Simulation summary

| Formula | System | Theory | Remark | Shortest C–O bond [Å] | Longest C-O bond distance [Å] | Carbon–carbon bond length [Å] | Distance from C to the surface C atom it is bonded to [Å] | Δz above the uppermost heavy atom of the adsorbate-free surface [Å] |
|---|---|---|---|---|---|---|---|---|
| α-cristobalite SiO2(101) slab terminated by 2.4 Me3SiO and 2.4 OH groups per nm² of surface | C atom (in C2H4O2; bonded to 2 O and C, and to C of the surface) of reacted acetic acid (turned into C3H7O2 (with CH3 from the slab, on Si)), areal coverage of 0.61 per square nanometer | r2SCAN+rVV10 | one of several forms of this termination; other products may be lower | 1.40 | 1.44 | 1.52 | 1.52 | -0.9 |